formula	system	functional	remark	result
O_i in a-In-Ga-Zn-O (In:Ga:Zn = 4:1:1)	site that forms a peroxide in charge state 0, with O–In bond lengths of 2.15 and 2.37 Å for one O and 2.15, 2.28 and 2.38 Å for the other	DD-PBE0	a learned potential made the glass; not checked against measurements, and a related check on crystals missed; a single hole may be bound too weakly; one site in one model	effective correlation energy U -0.99 eV
N on O's site in amorphous In-Ga oxide (In:Ga = 1:2)	at an O site originally bonded to Ga at 1.88 Å, Ga at 1.94 Å, Ga at 2.03 Å, Ga at 2.07 Å	DD-PBE0	a learned potential made the glass; not checked against measurements, and a related check on crystals missed; a single hole may be bound too weakly; one site in one model	effective correlation energy U -0.45 eV
vacant Si site near the SiO2/4H-SiC interface, SiO2 on both polar faces	0.7 Å into the 4H-SiC from interface 1, the Si face, (0001), of 4H-SiC against SiO2, at a site bonded to 3 C + 1 O	r2SCAN	one site in one model; the defect moves or rebonds away from this site; includes a wider rearrangement of the stack; the same calculation in HSE06 missed its lab check	effective correlation energy U (charge +1) 1.22 eV
peroxo species hosting self-trapped holes (charge state +2) in amorphous In-Ga-Zn-O (cation composition 2:1:1)	within a few angstroms of a valence-band-edge oxygen atom, originally with zinc neighbors at 1.92, 1.98 and 2.09 Å and one indium at 2.13 Å	HISS	a learned potential made the glass; not checked against measurements, and a related check on crystals missed; a single hole may be bound too weakly; one site in one model	effective correlation energy U -0.70 eV
O vacancy close to the Al0.25Ga0.75N(0001)/Al2O3 interface	depth 3.6 Å in a-Al2O3 from interface 1 with the Ga face (0001) of Al0.25Ga0.75N, site with 3 Al neighbours	TASK	one site in one model; includes a wider rearrangement of the stack; not converged with the cell's size; a lower structure may be missing; the same calculation in HSE06 missed its lab check	effective correlation energy U (charge +1) -0.08 eV
an N dangling bond (backed by two Si and one Ga) near the interface of Si3N4 on the polar faces of Al0.25Ga0.75N	1.1 Å into the amorphous Si3N4 from interface 1, the metal face, (0001), of Al0.25Ga0.75N against Si3N4	HISS	one site in one model; the same calculation in HSE06 missed its lab check	effective correlation energy U (charge 0) 0.32 eV
interstitial O in amorphous InGaZnO4 (cooled at 3 K/ps)	at a site where it rests at charge 0 as a peroxide ion, with O bonded to Ga at 2.02 Å, In at 2.22 Å, and O bonded to In at 2.16 Å, In at 2.24 Å	DD-PBE0	a learned potential made the glass; not checked against measurements, and a related check on crystals missed; a single hole may be bound too weakly; one site in one model	effective correlation energy U -0.49 eV
N_O in amorphous In-Ga-Zn-O (In:Ga:Zn = 5:1:6)	original local environment of the O site: 2 Zn at 2.02 and 2.24 Å, 2 In at 2.14 and 2.36 Å	HSE06 (relaxed in HSE06)	a learned potential made the glass; not checked against measurements, and a related check on crystals missed; one site in one model	effective correlation energy U -0.54 eV
O_i in a-Ga2O3	site optimized at q = 0 to a peroxide unit, with Ga neighbors 1.95 and 2.01 Å from one O and 2.02 and 2.13 Å from the other	DD-PBE0	a learned potential made the glass; not checked against measurements, and a related check on crystals missed; a single hole may be bound too weakly; one site in one model	effective correlation energy U -0.99 eV
H interstitial near where Al2O3 meets the (0001) face of GaN	z = 5.1 Å into the GaN from interface 2, GaN N face (000-1) against Al2O3, coordination 1 N (q = +1) and 3 Ga (q = -1)	HISS	one site in one model; the same calculation in HSE06 missed its lab check	effective correlation energy U (charge 0) -2.28 eV
interstitial O in amorphous In-Ga-Zn oxide (In:Ga:Zn = 3:1:2)	at a site where it rests at charge 0 as a peroxide ion, with O bonded to Zn at 2.16 Å, In at 2.21 Å, In at 2.40 Å, and O bonded to In at 2.12 Å, In at 2.25 Å	HSE06 (relaxed in HSE06)	a learned potential made the glass; not checked against measurements, and a related check on crystals missed; one site in one model; includes a lasting rearrangement of the glass	effective correlation energy U -0.70 eV
oxygen vacancy (V_O) close to the interface between amorphous Al2O3 and amorphous SiO2	3-coordinated site (all Al) in amorphous Al2O3, 2.6 Å away from interface 1	TASK	one site in one model; the same calculation in HSE06 missed its lab check	effective correlation energy U (charge 0) 1.95 eV
oxygen vacancy (V_O) close to the interface between amorphous HfO2 and amorphous InGaZnO4	2.4 Å from interface 1 in a-InGaZnO4, coordinated by 1 Ga, 2 In and 1 Zn	HISS	one site in one model; includes a wider rearrangement of the stack; not converged with the cell's size; a lower structure may be missing; the same calculation in HSE06 missed its lab check	effective correlation energy U (charge +1) -1.67 eV
an O vacancy near the interface of amorphous ZrO2 on amorphous Al2O3	0.6 Å into the amorphous ZrO2 from interface 2, at a site bonded to 1 Al + 3 Zr	HSE06	one site in one model; a nearby site is lower; a lower state of another sort isn't counted; a lower structure may be missing; this method missed its lab check	effective correlation energy U (charge +1) -0.05 eV
N_O in amorphous In-Ga oxide (In:Ga = 1:1)	on a threefold-coordinated O site with Ga (1.84, 1.84 Å) and In (2.18 Å) neighbors in the pristine host	r2SCAN	a learned potential made the glass; not checked against measurements, and a related check on crystals missed; a single hole may be bound too weakly; one site in one model; includes a lasting rearrangement of the glass	effective correlation energy U 0.25 eV
interstitial O2 in amorphous In-Zn-O (In:Zn = 1:5)	at a site beside a void where it rests at charge 0 as a triplet O2 molecule, with O bonded to Zn at 2.35 Å, Zn at 2.46 Å, and O bonded to Zn at 2.43 Å	DD-PBE0	a learned potential made the glass; not checked against measurements, and a related check on crystals missed; one site in one model	effective correlation energy U 0.11 eV
peroxo defect of charge +2 arising from hole self-trapping in noncrystalline In-Zn oxide (In:Zn molar ratio 1:3)	on atoms within a few Å of an O site at the top of the valence band, originally bonded to Zn at 1.98 Å, Zn at 1.98 Å, In at 2.07 Å, Zn at 2.14 Å	HISS	a learned potential made the glass; not checked against measurements, and a related check on crystals missed; a single hole may be bound too weakly; one site in one model	effective correlation energy U -1.25 eV
N on O's site in amorphous Ga-Zn oxide (Ga:Zn = 1:5)	at an O site originally bonded to Ga at 1.84 Å, Zn at 1.96 Å, Zn at 2.06 Å, Zn at 2.15 Å	HSE06 (relaxed in HSE06)	a learned potential made the glass; not checked against measurements, and a related check on crystals missed; one site in one model	effective correlation energy U -0.03 eV
interstitial H near the Si4O5N2/Si(001) interface	d = 2.5 Å into Si from interface 2, 2-fold Si coordination for q = +1, 1-fold for q = -1	TASK	one site in one model; its depth differs with its charge; the same calculation in HSE06 missed its lab check	effective correlation energy U (charge 0) -0.22 eV
N on O's site in amorphous Ga-Zn oxide (Ga:Zn = 1:1)	at an O site originally bonded to Ga at 1.88 Å, Ga at 1.88 Å, Ga at 1.97 Å	DD-PBE0	a learned potential made the glass; not checked against measurements, and a related check on crystals missed; a single hole may be bound too weakly; one site in one model	effective correlation energy U 0.44 eV
nitrogen vacancy (V_N) close to the interface between amorphous Al2O3 and amorphous Si3N4	interface 2, depth 0.2 Å into a-Si3N4, CN(Al) = 2, CN(Si) = 2	TASK	one site in one model; the defect moves or rebonds away from this site; includes a wider rearrangement of the stack; the same calculation in HSE06 missed its lab check	effective correlation energy U (charge +1) 0.92 eV
H_i point defect near the interface of a-SiO2 on a-InGaZnO4	host a-InGaZnO4, depth from interface 1: 1.0 Å, bonded neighbors: 1 O at q = +1, 2 Ga at q = -1	r2SCAN	one site in one model; the same calculation in HSE06 missed its lab check	effective correlation energy U (charge 0) -3.80 eV
trivalent silicon defect bonded to two Si atoms and one O atom near the interface of Al-doped HfO2/SiO2 on Si(001)	at a depth of 0.6 Å in Si, measured from interface 1 between its upper (001) face and SiO2	r2SCAN	one site in one model; the same calculation in HSE06 failed its lab check	effective correlation energy U (charge 0) 0.89 eV
interstitial O in amorphous In-Ga-Zn oxide (In:Ga:Zn = 1:4:1)	at a site where it rests at charge 0 as a peroxide ion, with O bonded to Ga at 1.92 Å, Ga at 1.95 Å, and O bonded to Zn at 2.07 Å, In at 2.25 Å	DD-PBE0	a learned potential made the glass; not checked against measurements, and a related check on crystals missed; a single hole may be bound too weakly; one site in one model	effective correlation energy U -0.34 eV